Simulation summary

Al4PdIr2La (space group R-3m)
functional: GGA-PBEsol
heat of formation: -0.79 eV/atom

IrY6O12 (space group R-3), neutral oxygen self-interstitial (O_i), 38-atom cell
functional: LDA
total spin magnetic moment of the cell: 6 μ_B
maximum site-projected spin moment: 1.458 μ_B

Cu4SiGeTe6 (space group Cm)
functional: BEEF-vdW
heat of formation: -0.08 eV/atom

Ag5Al4 (space group I4/mmm)
functional: EAM (force field)
lowest zone-centre optic mode frequency (negative when imaginary): 88.25 1/cm

Ni2Pd3(110) surface (space group C2/c), 8.2 Å film
functional: GGA-PBEsol
density of states within about 0.2 eV of the Fermi energy: 1.601 states/eV per atom
spin polarization near E_F: -72.70 %
maximum site-projected spin moment: 0.952 μ_B

Sn2AuLi2(001) surface (space group I4_1/amd), 4.9 Å film
functional: r²SCAN
WF: 3.40 eV

Zn3Se2Te(100) surface (space group I-4m2), 8.2 Å film
functional: HSE
average nearest-neighbour interatomic distance: 2.455 angstrom
z_max − z_min of the slab's atomic positions: 6.660 angstrom
shortest nearest-neighbor distance: 2.405 angstrom

MgNi2As (space group Cmcm), (010) surface, 4.8 Å film
functional: mTASK
density of states within about 0.2 eV of the Fermi energy: 0.440 states/eV per atom

Al2Ga4PAs5 (space group R3), substitutional bismuth impurity at the arsenic site (Bi_As) (site 2 of 3), 1 in 20
functional: GAM
remark: doubtful: it includes the strain energy of another functional's geometry
substitutional energy: 1.30 eV

BiCa4Te2Br (space group Cccm)
functional: r²SCAN
strong-absorption onset (α = 10 μm⁻¹): 2.284 eV
optical reflectivity at a wavelength of 589 nm: 26.21 %
RI at 589 nm: 3.069
Im(ñ) at 589 nm: 0.280
RI at 193 nm: 1.553
Im(ñ) at 193 nm: 1.844

LaRh2B2N (space group I4/mmm), S substituting for N, 1 in 5
functional: SevenNet-l3i5 (machine-learned potential)
substitutional energy: 0.69 eV

In4Ni2Mg(11-20) surface (space group R-3m), 10.7 Å film
functional: WC
density of states within about 0.2 eV of the Fermi energy: 0.520 states/eV per atom

Cu3Pt2(110) surface (space group P4_2/m), 8.2 Å film
functional: r²SCAN
density of states within about 0.2 eV of the Fermi energy: 0.573 states/eV per atom

In5Al3Pt6Si (space group R3)
functional: GGA-PBEsol
bulk modulus: 138 GPa

Ca4PAsBr2 (space group P2/m), neutral helium in an interstitial position (He_i), 32-atom cell, from the pure elements
functional: PET-OMat-S (machine-learned potential)
defect formation enthalpy ΔH_f: 0.26 eV

Co8Ti (space group I4/mmm), neutral vacant cobalt site (Va_Co) (next to 11 Co and 1 Ti), 27-atom cell
functional: WC
remark: doubtful
density of states within about 0.4 eV of the Fermi energy: 1.166 states/eV per atom
spin polarization near E_F: -61.77 %
total spin magnetic moment of the cell: 31.94 μ_B
maximum site-projected spin moment: 1.534 μ_B

RuV2 (space group I4/mmm), substitutional palladium impurity at the ruthenium site (Pd_Ru), 1 in 9
functional: r2SCAN+rVV10
density of states within about 0.4 eV of the Fermi energy: 0.864 states/eV per atom

Rh2SrAs2(001) surface (space group P2_1/c), 8.4 Å film
functional: r²SCAN
surface energy: 0.82 J/m^2

In2SSeTe, neutral In vacancy (5-fold site) in a sheet, 35-atom cell
functional: LDA
theoretical widest gap in the density of states around E_F: 0.333 eV
theoretical highest occupied to lowest unoccupied eigenvalue gap: 0.000 eV

Sc5ZrRu6 (space group C2/m), Y substituting for Sc (site 3 of 3), 1 in 10
functional: GGA-PBEsol
substitutional energy: 0.70 eV

AgPdZr (space group P4/nmm), substitutional scandium impurity at the zirconium site (Sc_Zr), 1 in 8
functional: r²SCAN
density of states within about 0.4 eV of the Fermi energy: 0.656 states/eV per atom

BiSnGa (space group I4mm)
functional: GGA-PBEsol
remark: without LO-TO splitting
highest-frequency Γ mode without LO–TO splitting: 119 1/cm

Ga6CdN2P5 (space group C2), far pair
functional: PET-OMat-S (machine-learned potential)
pair interaction energy (negative = attractive): -0.081 eV

ZnSrF4(001) surface (space group I4_1/a), 11.6 Å film
functional: HSE
ionisation energy: 9.62 eV

AlWO4 (space group C2/m), substitutional palladium impurity at the aluminum site (Pd_Al), 1 in 8
functional: PBEsol+DMFT
maximum dynamically screened moment of a d shell in the paramagnetic state: 0.733 μ_B
maximum instantaneous local moment of a d shell: 1.229 μ_B

PtTiS2Te2 (space group P1)
functional: r2SCAN+rVV10
average volume per atom: 22.8 Å3/atom

Ru4GeSi3 (space group P4/mmm), As substituting for Ge, 1 in 4
functional: HSE
density of states within about 0.4 eV of the Fermi energy: 0.126 states/eV per atom

GaAuTe2 (space group P1), neutral vacant gold site (Va_Au) (site 1 of 2), 32-atom cell, from the pure elements
functional: HSE06+D3(BJ)
remark: doubtful: it includes the strain energy of another functional's geometry
defect formation enthalpy ΔH_f: 0.97 eV

Zn3MgO4(010) surface (space group P2_1/m), 6.0 Å film
functional: MACE-MPA-0+D3(BJ) (machine-learned potential)
surface energy: 1.95 J/m^2

Bi2In6Co(10-10) surface (space group P-62m), 6.9 Å film
functional: GGA-PBEsol
WF: 4.20 eV

Hf5In (space group P-62m), Ti substituting for Hf (next to 10 Hf and 2 In), 1 in 30
functional: r²SCAN
density of states within about 0.4 eV of the Fermi energy: 0.743 states/eV per atom

ZnPtCoMn (space group F-43m)
functional: r²SCAN
a: 5.971 angstrom